DFT results

When an O atom (bonded to 1 In and 2 Ga; 3.18 Å from the defect) at an O vacancy (charge 0; the missing O was bonded to 3 In; nearest metals In at 1.7 Å, In at 2.1 Å, In at 2.4 Å, Ga at 2.9 Å and Ga at 3.5 Å) in a-InGaZnO4 model prepared by cooling at 3 K/ps is calculated with r2SCAN meta-GGA (remark: such values missed their lab check; a learned potential made the glass), the ¹⁷O NMR quadrupolar coupling parameter C_Q is 4.90 MHz and the EFG asymmetry parameter η is 0.40.